Simulation summary

PBEsol ΔSCF on r2SCAN+rVV10 geometries predicts that an I atom (bonded to Ni and Al of the surface) of reacted SiI4 (split into Si (on Al and Ni) and 4 × I (on Al and Ni)) on bare NiAl(110) (coverage 1.08 per nm²) (remark: its lab check passed, but had no case like this; other products may be lower) has a core-level I 3d5/2 binding energy (from the Fermi level, calibrated to one measured line) of 619.34 eV. PBEsol ΔSCF on r2SCAN+rVV10 geometries gives an I atom (bonded to Ti; accepting an H bond from O; one of 2 alike) of intact adsorbed TiI4 on amorphous SiO2 with 4.1 OH groups/nm² (surface coverage 0.69 nm⁻²) (remark: its lab check passed, but had no case like this; one small patch, and a learned potential made the glass; the surface is metastable, as it has a lower form) a core-level I 3d5/2 binding energy (from the vacuum level of the adsorbate-free surface, calibrated to one measured line) of 624.75 eV. PBEsol ΔSCF on r2SCAN+rVV10 geometries predicts that an I atom (bonded to Hf, and to 3 Ru of the surface; one of 2 alike) of intact adsorbed HfI4 on adsorbate-free Ru(0001) (surface coverage 0.99 nm⁻²) (remark: its lab check passed, but had no case like this; partly dissociated, with a bond stretched by over 18%) has a core-level I 3d5/2 binding energy (from the Fermi level, calibrated to one measured line) of 620.33 eV. PBEsol ΔSCF on r2SCAN+rVV10 geometries predicts that an I atom (bonded to Si of the surface) of reacted SiH2I2 (split into ClH2ISi (with Cl from the slab, with no bond to the surface) and I (on Si)) on dimerized Si(100) (2×1) with a monolayer of Cl, one on each dimer atom (surface coverage 0.85 nm⁻²) (remark: its lab check passed, but had no case like this; other products may be lower) has a core-level I 3d5/2 binding energy (from the vacuum level of the adsorbate-free surface, calibrated to one measured line) of 624.95 eV. RPBE ΔSCF on r2SCAN+rVV10 geometries gives an I atom (bonded to 2 Ru of the surface) of reacted SiH2I2 (split into SiH (on Ru), H (on Ru), I (on Ru) and I (on Al and Ru)) on bare RuAl (110) substrate (surface coverage 1.00 nm⁻²) (remark: its lab check passed, but had no case like this; other products may be lower) a core-level I 3d5/2 binding energy (from the Fermi level, calibrated to one measured line) of 619.67 eV. RPBE ΔSCF on r2SCAN+rVV10 geometries gives an I atom (bonded to Hf, and to 2 Ir of the surface; one of 2 alike) of intact adsorbed HfI4 on p(2×2)-O/Ir(111) (0.25 ML, fcc hollow) (surface coverage 0.98 nm⁻²) (remark: its lab check passed, but had no case like this; partly dissociated, with a bond stretched by over 18%; at best metastable, as a reacted form is lower; a bond of the surface opens) a core-level I 3d5/2 binding energy (from the Fermi level, calibrated to one measured line) of 619.50 eV. r2SCAN ΔSCF on r2SCAN+rVV10 geometries gives an I atom (bonded to 3 Rh of the surface; one of 3 alike) of reacted SiI4 (split into ISi (on Rh) and 3 × I (on Rh)) on adsorbate-free Rh(111) (surface coverage 1.01 nm⁻²) (remark: its lab check passed, but had no case like this; other products may be lower) a core-level I 3d5/2 binding energy (from the Fermi level, calibrated to one measured line) of 619.67 eV. r2SCAN ΔSCF on r2SCAN+rVV10 geometries gives an I atom (bonded to Si and Ni of the surface; one of 2 alike) of reacted SiI4 (split into I2Si (on Ni and Si) and 2 × I (on Ni and Si)) on clean NiSi(010) surface (indexed in Pnma with b as the shortest axis) (surface coverage 0.89 nm⁻²) (remark: its lab check passed, but had no case like this; the thin slab distorts; the surface is metastable, as it has a lower form; other products may be lower) a core-level I 3d5/2 binding energy (from the Fermi level, calibrated to one measured line) of 619.49 eV. PBEsol ΔSCF on r2SCAN+rVV10 geometries gives an I atom (bonded to Si) of intact adsorbed SiH2I2 on p(2×1)-O/Mo(110) (0.5 ML, threefold hollow) (surface coverage 0.89 nm⁻²) (remark: its lab check passed, but had no case like this; at best metastable, as a reacted form is lower) a core-level I 3d5/2 binding energy (from the Fermi level, calibrated to one measured line) of 620.43 eV. PBEsol ΔSCF on r2SCAN+rVV10 geometries predicts that an I atom (bonded to 3 Cu of the surface) of reacted HI (split into I (on Cu) and H (on Cu)) on adsorbate-free Cu(111) (surface coverage 1.14 nm⁻²) (remark: its lab check passed, but had no case like this; other products may be lower) has a core-level I 3d5/2 binding energy (from the Fermi level, calibrated to one measured line) of 619.45 eV. r2SCAN ΔSCF on r2SCAN+rVV10 geometries gives an I atom (bonded to Si, and to Ti of the surface; one of 2 alike) of intact adsorbed SiH2I2 on bare, unpassivated (001) surface of the C54 polymorph of TiSi2 (surface coverage 0.64 nm⁻²) (remark: its lab check passed, but had no case like this; the thin slab distorts; the surface is metastable, as it has a lower form; at best metastable, as a reacted form is lower) a core-level I 3d5/2 binding energy (from the Fermi level, calibrated to one measured line) of 620.85 eV. HSE06 ΔSCF on r2SCAN+rVV10 geometries gives an I atom (bonded to Hf of the surface; accepting an H bond from O) of reacted HI (split into I (on Hf) and H (on O)) on OH-terminated m-HfO2(-111) (terminal OH: 2.3 nm⁻², bridging OH: 2.3 nm⁻²) (surface coverage 0.76 nm⁻²) (remark: its lab check passed, but had no case like this; other products may be lower) a core-level I 3d5/2 binding energy (from the vacuum level of the adsorbate-free surface, calibrated to one measured line) of 623.65 eV. r2SCAN ΔSCF on r2SCAN+rVV10 geometries predicts that an I atom (bonded to Ti; accepting an H bond from N; one of 4 alike) of intact adsorbed TiI4 on (0001) face of beta-Si3N4 bearing 6.0 NH2 and 6.0 NH species per square nanometre (surface coverage 0.67 nm⁻²) (remark: its lab check passed, but had no case like this; a bond of the surface opens) has a core-level I 3d5/2 binding energy (from the vacuum level of the adsorbate-free surface, calibrated to one measured line) of 622.53 eV. HSE06 ΔSCF on r2SCAN+rVV10 geometries gives an I atom (bonded to Hf, and to Al of the surface; one of 3 alike) of intact adsorbed HfI4 on bare α-Al2O3 (0001) substrate (surface coverage 0.73 nm⁻²) (remark: its lab check passed, but had no case like this; at best metastable, as a reacted form is lower) a core-level I 3d5/2 binding energy (from the vacuum level of the adsorbate-free surface, calibrated to one measured line) of 624.95 eV. PBEsol ΔSCF on r2SCAN+rVV10 geometries predicts that an I atom (bonded to Co and Si of the surface) of reacted HI (split into I (on Co and Si) and H (on Co)) on pristine CoSi2(111) terminated by a complete Si–Co–Si triple layer (surface coverage 0.91 nm⁻²) (remark: its lab check passed, but had no case like this; other products may be lower) has a core-level I 3d5/2 binding energy (from the Fermi level, calibrated to one measured line) of 619.41 eV. HSE06 ΔSCF on r2SCAN+rVV10 geometries predicts that an I atom (bonded to Al; one of 3 alike) of gaseous aluminium triiodide (AlI3) (isolated molecule) (remark: its lab check passed, but lacked some of these elements) has a core-level I 3d5/2 binding energy (from the vacuum level, calibrated to one measured line) of 626.57 eV and a core-level I 3d5/2 binding-energy shift (relative to I bonded to H in gaseous HI) of -0.99 eV. HSE06 ΔSCF on r2SCAN+rVV10 geometries gives an I atom (bonded to Si, and to In of the surface) of intact adsorbed SiH2I2 on bare a-InGaZnO4 surface (surface coverage 0.86 nm⁻²) (remark: its lab check passed, but had no case like this; one small patch, and a learned potential made the glass; at best metastable, as a reacted form is lower) a core-level I 3d5/2 binding energy (from the vacuum level of the adsorbate-free surface, calibrated to one measured line) of 626.34 eV. r2SCAN ΔSCF on r2SCAN+rVV10 geometries predicts that an I atom (bonded to Hf, and to W of the surface; one of 2 alike) of intact adsorbed HfI4 on bare W(110) (coverage 0.88 per nm²) (remark: its lab check passed, but had no case like this; partly dissociated, with a bond stretched by over 18%) has a core-level I 3d5/2 binding energy (from the Fermi level, calibrated to one measured line) of 619.96 eV.